Calculated properties

DFT (r2SCAN) run on NbNi12Sn3 [P4/mmm] finished: formation energy = -0.17 eV per atom
DFT (r2SCAN) run on AgAuBa6Pt2 [R3] finished: plasma frequency = 1.55 eV, rms Fermi velocity = 2.99 ×10⁵ m/s, resistivity times mean free path = 65.3 ×10⁻¹⁶ Ω m², lowest plasma frequency = 1.54 eV, highest plasma frequency = 1.58 eV, resistivity times mean free path along best axis = 64.1 ×10⁻¹⁶ Ω m²
r2SCAN+U run on CoCrF5 [Immm] finished: energy above hull = 68 meV/atom, density = 3.85 g/cm³
r2SCAN shifted to the HSE06 gap run on Na2Cr2SnS6 [C2/m] finished: onset of direct absorption at 1 per μm = 2.81 eV, computed onset above band gap = 0.23 eV, onset of direct absorption at 10 per μm = 3.01 eV, direct absorption at 589 nm = 0.00 per μm, efficiency of an ideal solar cell 0.5 μm thick by direct absorption = 6.4 %
DFT (r2SCAN) run on Sb2Ti6Zn [P-62m] finished: nearest neighbours (Ti–Zn) = 2.51 Å, nearest neighbours (Ti–Sb) = 2.78 Å
DFT (r2SCAN) run on chalcopyrite As2GeZn finished: bulk over shear modulus = 1.59, longitudinal sound speed = 4.92 km/s, transverse sound speed = 2.88 km/s, mean sound speed = 3.19 km/s, Debye temperature = 337 K, minimum lattice thermal conductivity = 0.75 W/(m K); vs experiment: transverse speed of sound 2.73 km/s, Debye temperature 263 K (from elastic constants)
r2SCAN+rVV10 run on NaPmSe2 [R-3m] finished: electrons per atom (filled shells, Pm 5d) = 1.8, electrons per atom (filled shells, Se 4p) = 4.9, band centre from the valence band top (filled shells, Se 4p) = -1.50 eV
DFT (r2SCAN) run on Rh15SnTi4 [P4/mmm] finished: volume = 14.2 Å³ per atom
r2SCAN+rVV10 run on HgSc2Se4 [Fd-3m] finished: electrons per atom (filled shells, Hg 5d) = 9.9, band centre from the valence band top (filled shells, Hg 5d) = -6.67 eV, electrons per atom (filled shells, Sc 3d) = 1.6, electrons per atom (filled shells, Se 4p) = 4.8, band centre from the valence band top (filled shells, Se 4p) = -2.27 eV
DFT (r2SCAN) run on LaPt2Sn [P6_3/mmc] finished: elastic constant (C11) = 187 GPa, elastic constant (C12) = 113 GPa, elastic constant (C13) = 72.9 GPa, elastic constant (C33) = 115 GPa, elastic constant (C44) = 40.1 GPa
r2SCAN+rVV10 run on Na3LaY2Te6 [C2/m] finished: electrons per atom (filled shells, Te 5p) = 4.8, band centre from the valence band top (filled shells, Te 5p) = -1.64 eV
DFT (r2SCAN) run on Sc2ZrSi2 [P4/mbm] finished: volume = 19.2 Å³ per atom